First-principles data

Crystal; Symmetry; Case; Functional; Remark; Result
Ge vacancy near the interface of HfO2/SiO2 on Si0.75Ge0.25(001) pseudomorphically strained to Si; -; site 3.1 Å inside Si0.75Ge0.25 from interface 4, where the lower (001) face of Si0.75Ge0.25 meets SiO2, with 2 Ge and 2 Si nearest neighbours; HISS; "one site in one model; not converged with the cell's size; the same calculation in HSE06 missed its lab check"; "energy of the +1/0 transition level relative to the valence-band edge of Si0.75Ge0.25 0.33 eV; energy of the 0/-1 transition level relative to the valence-band edge of Si0.75Ge0.25 0.51 eV; energy of the -1/-2 transition level relative to the valence-band edge of Si0.75Ge0.25 1.02 eV"
co-substituted layered hexagonal Al0.75Sc0.25N (no buckling allowed) with Be at a cation fraction of 2.08% and O at an anion fraction of 2.08%; -; 0 GPa, Al35Sc12BeN47O quasirandom supercell, single configuration; r²SCAN+rVV10; not checked against measurements; "unit-cell dimension a 3.387 Å; cell parameter c 4.254 Å"
amorphous In-Ga oxide (In:Ga = 2:1); -; "O atom (bonded to 2 In and 1 Ga; 3.63 Å from the defect) at an O vacancy holding two H (charge 0; as two H on metals; the missing O was bonded to 1 In and 2 Ga; nearest metals Ga at 1.9 Å, Ga at 2.0 Å, In at 2.5 Å, In at 3.1 Å and In at 3.3 Å)"; HSE06 on r²SCAN geometries; "such values missed their lab check; a learned potential made the glass"; ¹⁷O quadrupole coupling constant (C_Q) 6.12 MHz
pre-reaction complex of the gas-phase protolysis Ti(OH)3Cl + H2O → Ti(OH)4 + HCl; -; spin-zero state; PW6B95-D3(BJ)//ωB97X-D3(BJ); not checked against measurements; relative enthalpy ΔH at 298 K (isolated reactants taken as zero) -34.4 kJ mol⁻¹
AlN; -; nearest-neighbor Zr_Al–V_N pair, charge 0, spin 1, about Cs symmetry, nucleus: Zr with 4 N at 2.10 to 2.86 Å, part of the defect and with the most spin; PBEsol on HSE06 geometries; not checked against measurements; ⁹¹Zr quadrupole coupling constant CQ 18.6 MHz
Ge; -; nearest-neighbor As_Ge–V_Ge pair, most favourable atomic arrangement for each defect charge; DFT-r2SCAN; the spin is unsure; "V_rel (q = -1, EF = VBM) -16.2 Å³; trace of the relaxation volume tensor for q = -1, EF at the CBM -23.7 Å³; ∂E^f/∂ε_biax, (001) plane, tensile ε > 0, q = -1, EF = VBM 95 meV/%; rate of change of the formation energy with uniaxial-stress tensile strain along [110], q = -1, Fermi energy at the valence band edge, lowest value over orientations 14 meV/%; maximum strain derivative of the defect formation energy over orientations, uniaxial tension along [110], charge state -1, Fermi level at the VBM 78 meV/%"
single bismuth adatom at an A-type step, with its square microfacet, on Os(0001); -; -; RPBE; the same calculation in r2SCAN+rVV10 missed its lab check on barriers; "upper-terrace diffusion barrier (hopping) 0.149 eV; migration barrier along the step bottom, by hopping 0.529 eV; activation energy for hopping down over the step edge, starting at the upper edge 0.102 eV; ESB for a descending hop (descent transition state relative to terrace transition state) -0.115 eV"
CF2 on hydroxylated m-ZrO2 (-111) with 2.3 on-top OH, 2.3 bridging OH and 2.3 co-adsorbed H2O molecules per nm²; -; adsorbed as the whole molecule, 0.75 per square nanometre; r²SCAN+rVV10; "at best metastable, as a reacted form is lower in r2SCAN+rVV10; a bond of the surface opens"; "shortest bond from adsorbate C to surface Zr 2.25 Å; shortest bond from adsorbate C to surface O 1.32 Å; shortest donor-H-to-acceptor distance in O-H···F hydrogen bonds from the surface 1.60 Å; largest Δd(C-F) on adsorption 0.189 Å"
aqueous-phase Si–H scission by NH2O⁻ in the Si(SiH3)2(OH)-H cluster model of Si; -; explicit solvation by 3 further H2O, 1 mol dm⁻³ etchant, by an associative mechanism; PBE0-D3(BJ)/SMD//B3LYP-D4; this method missed its lab check; "ΔG of the reactant complex vs. separated reactants (25 °C) -20.6 kJ mol⁻¹; ΔG_TS1 referenced to the separate reactants (Si–O bond making and H transfer, T = 25 °C) 14.6 kJ mol⁻¹; Gibbs free energy change for forming the intermediate adduct from the separated reactants at 25 °C -5.8 kJ mol⁻¹; Gibbs free energy of TS2 (Si–H cleavage and 2 H transfers) relative to the separated reactants at 25 °C 35.2 kJ mol⁻¹; G(product complex) − G(separated reactants) at 25 °C -75.9 kJ mol⁻¹"
amorphous oxide of In and Ga in the atomic ratio 1:5; -; "O atom (bonded to 2 In and 1 Ga; 3.32 Å from the defect) at interstitial H (charge -1; as a hydroxyl; nearest metals Ga at 2.5 Å, Ga at 2.5 Å, Ga at 2.6 Å, Ga at 2.6 Å and Ga at 2.9 Å)"; DFT-r2SCAN; "not checked against measurements; a learned potential made the glass; metals trap two of the electrons, and in HSE06 such forms are almost never as stable as charge +1; includes a lasting rearrangement of the glass; without the cell's charged background, about 0.2 eV higher per unit of positive charge; with the core hole its sign may differ"; "initial-state chemical shift of the O 1s binding energy from its mean in the defect-free film -0.30 eV; initial-state chemical shift of the O 1s XPS binding energy from the same atom's defect-free value -0.02 eV"
amorphous Ga-Zn oxide (Ga:Zn = 5:1); -; O atom (neighbours Ga at 1.83 Å (which has 4 O), Ga at 1.88 Å (5 O), Zn at 2.04 Å (5 O), Ga at 2.13 Å (5 O)), defect-free, quenched sample 6; DFT-r2SCAN; "not checked against measurements; a learned potential made the glass"; initial-state chemical shift of the O 1s binding energy from its mean in the defect-free film -0.02 eV
aqueous-phase [Cu(C6H5O3)(H2O)]; -; "distorted T-shaped, singlet, ligand bound by 1 carbonyl O and 1 phenolic O; ligand, in any protonation state: maltolate"; ωB97M-V/SMD//B3LYP-D4 with no outer waters; -; "WBO for the Cu–phenolic O bond of the ligand 0.23; Wiberg bond index between Cu and the ligand's carbonyl O 0.07; Cu–O(water) Wiberg bond order 0.18"
gas-phase ligand exchange Ta((CH3)3CN)(N(CH3)2)3 + BCl3 → Ta((CH3)3CN)(N(CH3)2)2Cl + BCl2N(CH3)2; -; -; PW6B95-D3(BJ)//ωB97X-D3(BJ); not checked against measurements; relative enthalpy ΔH of the singlet TS in step 2 of 2 at 298 K (separated reactants as zero) -145.8 kJ mol⁻¹
regular O atom (as a self-trapping site) near the interface of amorphous HfO2 on amorphous SiO2; -; a-HfO2 side, 1.1 Å from interface 1, site with 2 Hf nearest neighbors; DFT-HSE06; "one site in one model; a metastable level; the glass itself may hold the carrier; this method missed its lab check"; "ε_vert(+1→0) − E_VBM(a-HfO2) 1.85 eV; lattice relaxation energy following the vertical +1 → 0 transition 1.73 eV; ΔQ (+1/0) 4.8 amu^½ Å"
CH2CH2OH adsorbed on Mo(110) precovered with 1.7 PhEt per nm²; -; 1.75 nm² cell, PhEt: ethylbenzene; optB88-vdW//rev-vdW-DF2; "the same calculation in rev-vdW-DF2 missed its lab check on clean surfaces; the search may have missed a lower arrangement of the layer; the clean surface was searched harder than the layer; the clean surface's cell may differ in width"; adsorption energy relative to that on the clean surface (positive = destabilized) 0.24 eV
amorphous oxide of In and Zn in the atomic ratio 2:1; -; "In atom (with a share of the trapped electrons; neighbours O at 2.11, 2.14, 2.17 and 2.19 Å; nearest metal In at 2.92 Å; 4.39 Å from the defect) at interstitial H (charge -1; as a hydroxyl; nearest metals Zn at 2.5 Å, Zn at 2.6 Å, Zn at 2.6 Å, In at 2.7 Å and In at 2.8 Å)"; HSE06 ΔSCF on r²SCAN geometries; "not checked against measurements; a learned potential made the glass; it may ionize in a larger cell; metals trap two of the electrons, and in HSE06 such forms are almost never as stable as charge +1; without the cell's charged background, about 0.2 eV higher per unit of positive charge"; indium 3d core-level binding energy minus its mean value in the film without defects -0.21 eV
Mo at the Σ11 (113)[1-10] symmetric tilt grain boundary in fcc Rh; -; substituting for Rh, 2.78 solute atoms per nm²; r²SCAN + Landauer transport; "this method missed its lab check on pure metals' clean boundaries; the solute hardly binds there; the solute's site lies off the boundary plane; may not be converged"; "increase in resistance-area product over the clean boundary 0.092 fΩ m²; area-normalized resistance 0.286 fΩ m²; electron reflection coefficient R (mean) 40.3 %; Landauer conductance per unit cross-sectional area 1.410 ×10¹⁵ S/m²"
amorphous oxide of In and Ga in the atomic ratio 1:1; -; "O atom (bonded to 2 In and 1 Ga; 2.90 Å from the defect) at interstitial H (charge +1; as a hydroxyl; nearest metals Ga at 2.3 Å, Ga at 2.4 Å, Ga at 2.7 Å, Ga at 2.8 Å and In at 2.9 Å)"; DFT-r2SCAN; "such values missed their lab check; a learned potential made the glass"; "¹⁷O quadrupole coupling constant (C_Q) 5.41 MHz; asymmetry parameter η of the electric field gradient tensor 0.17"
gaseous AsFCl2; -; name: dichlorofluoroarsine; binary-encounter-Bethe (BEB) theory on G0W0 levels//ωB97X-D3(BJ); not checked against measurements; "total electron ionization cross section at 12 eV 0.0696 Å²; total electron ionization cross section at 15 eV 1.23 Å²; total electron ionization cross section at 20 eV 3.69 Å²; total electron ionization cross section at 30 eV 7.25 Å²; total electron ionization cross section at 50 eV 10.3 Å²; total electron ionization cross section at 70 eV 10.9 Å²"
HfO2(001) (monoclinic, clean surface); -; "surface O atom (bonded to 2 Hf, and to C of the adsorbate; 0.1 Å above the adsorbate-free surface's top heavy atom; O-Hf 2.17 to 2.30 Å, O-adsorbate C 1.31 Å) beside reacted hexafluorobutadiene (split into C4F4 (on Hf and O) and 2 × F (on Hf)), surface coverage 0.95 nm⁻²"; HSE06 ΔSCF on r²SCAN+rVV10 geometries; "its lab check passed, but had no case like this; the surface is metastable, as it has a lower form; other products may be lower"; "BE(O 1s) relative to E_vac of the surface prior to adsorption (single-line experimental calibration) 538.07 eV; binding energy offset of the oxygen 1s photoemission peak from the substrate's own peak 2.03 eV"
amorphous oxide of In and Zn in the atomic ratio 5:1; -; "Zn atom (bonded to 4 O; 2.36 Å from the defect) at two interstitial H from a split H2 (charge 0; as one H on metal and a hydroxyl; the metals nearest to either H are In at 1.8 Å, Zn at 2.3 Å, Zn at 2.4 Å, In at 2.8 Å and In at 2.8 Å)"; LAK on r²SCAN geometries; "such values missed their lab check; a learned potential made the glass"; ⁶⁷Zn quadrupole coupling C_Q (eQV_zz/h) -29.1 MHz
a-In2O3; -; one H2 molecule, at one cell's bottleneck, in a ring of 4 In and 4 O atoms, centred 1.74 Å from the nearest atom of the undisturbed glass, closest contact H to O 1.67 Å, at the transition state; r²SCAN+rVV10; "a learned potential made the glass; bonds of the glass change; for the intact gas, which may also react with the glass"; "ω_harm of the guest (highest mode, fixed host) 3760 cm⁻¹; 2nd highest guest harmonic frequency in the frozen-host approximation 1010 cm⁻¹; 3rd highest harmonic vibrational wavenumber of the guest in the rigid glass 880 cm⁻¹; harmonic vibrational frequency of the guest's 4th highest mode with the glass atoms frozen 790 cm⁻¹; harmonic vibrational frequency of the guest's 5th highest mode with the glass atoms frozen 490 cm⁻¹"
added argon atom in amorphous TiN; -; mean value for the set of cells; DFT-r2SCAN; "not checked against measurements; the glass itself settled at a site, which makes this unsure; a most stable site has a host atom moved to another place, and a lower one may have been missed; a site's energy may be too low, if the glass itself settled; a learned potential made the glass"; zero-point correction to the solution energy at the most stable site (from Ar gas) 0.04 eV
Al substituting for Si at the coincidence interface of tetragonal MoSi2(110) with O-terminated α-quartz SiO2(0001); -; interfacial solute density of one atom per 1.59 nm², 9:7 surface cells in coincidence at 19°, SiO2 side strained by 4.4% and 4%; DFT-r2SCAN; "not checked against measurements; an idealized interface, with no sites tried inside the SiO2; the partner has distorted"; energy of the solute at its most stable segregation site minus that on a substitutional site in bulk MoSi2 -0.88 eV
reaction Ru(PhEt)(chd)* + O* → Ru(chd)* + cyclo[C(CH2CH3)CH(O)CHCHCHCH]* on Ru(10-11); -; PhEt: ethylbenzene, chd: 1,3-cyclohexadiene; r²SCAN+rVV10//rev-vdW-DF2; "this method puts whole depositions too far uphill; an adsorbed state has a lower form, perhaps behind a barrier; an adsorbate's ring lies on the surface, and has nearly left its metal"; ΔE_rxn (species adsorbed separately) -2.16 eV
amorphous oxide of In and Zn in the atomic ratio 1:3; -; "In atom (bonded to 4 O; 3.71 Å from the defect) at interstitial H (charge -1; as H on metal; nearest metals Zn at 1.6 Å, Zn at 1.7 Å, Zn at 2.8 Å, Zn at 3.1 Å and Zn at 3.2 Å)"; LAK on r²SCAN geometries; "such values missed their lab check, which had only other elements; a learned potential made the glass; usually not the lowest form at this charge; includes a lasting rearrangement of the glass"; ¹¹⁵In C_Q 228 MHz
the aqueous cleavage of the Mo-O bond of MoO2(OH)-OMoO2OH (a cluster model of MoO3) by acid hydrolysis with H3O⁺; -; 2 further explicit waters, etchant at 1 mol/L, hydrolysis; LC-ωPBE-D3(BJ)/SMD//B3LYP-D4; "this method missed its lab check; the metal has fewer neighbors than in many solids, so may react far more easily than its film; the metal may hold too few waters; ωB97M-V's barriers on metals are below measured ones; forms with a further bridge, which can be much lower, were left out"; "Gibbs free energy barrier at 25 °C (largest rise from the reactants or any preceding minimum) 49.7 kJ mol⁻¹; decadic logarithm of the Eyring–Polanyi rate per bond in s⁻¹ at 25 °C with etchant at 1 mol dm⁻³ 4.1"
orthorhombic RhSi; Pnma; point defect Be_Si, Δμi ≤ 0 and vacancy E_f ≥ 0 as the only bounds on the rich limits, no limits from other compounds; PBEsol on r²SCAN geometries; not checked against measurements; "solution energy of Be under Rh-rich conditions, relative to bulk Be -0.57 eV; solution energy of Be under Si-rich conditions, relative to bulk Be 1.20 eV"
zincblende BAs; -; nearest-neighbor Si_As–H_i pair, most favourable atomic arrangement for each defect charge; DFT-HSE06; "the pair may not be bound; not checked against measurements"; (0/-2) charge transition level above the VBM at +1.5% hydrostatic volume change 1.812 eV
the aqueous cleavage of the Si-O bond of Si(OSiH3)(OH)2-OSiH3 (a cluster model of SiO2) by OH⁻; -; 2 further explicit waters, etchant at 1 mol/L, associative path; LC-ωPBE-D3(BJ)/SMD//B3LYP-D4; "this method missed its lab check; the change with temperature is unreliable"; decadic logarithm of the Eyring–Polanyi rate per bond in s⁻¹ at 80 °C with etchant at 1 mol dm⁻³ 4.1
the reaction TiCpCl3* + H* → TiCl3* + CpH* on Si/Ti-terminated Ti5Si3(0001); -; -; r²SCAN+rVV10//rev-vdW-DF2; "the same calculation in rev-vdW-DF2 missed its lab check; run without spin, with rev-vdW-DF2's change with spin added; the program warned about an electronic state; a much lower path may exist; DFT didn't follow the whole path"; transition-state energy relative to the separately adsorbed reactants 2.83 eV
HfZrO4; Pc; interstitial O next to interstitial O, polar orthorhombic phase, Hf and Zr in alternate (001) planes, charge +2, at a 3-fold site of O, C1 symmetry, atom: the O with the shortest nearest-neighbour distance of the defect's 3, with 1 O, 2 Hf and 2 Zr as neighbours; DFT-r2SCAN; the structure may be metastable in r2SCAN; "highest single-atom vibrational wavenumber with all other atoms frozen 742 cm⁻¹; middle principal Einstein frequency of the atom with the rest of the lattice held fixed 478 cm⁻¹; single-atom vibrational frequency in the softest direction with all other atoms frozen 299 cm⁻¹"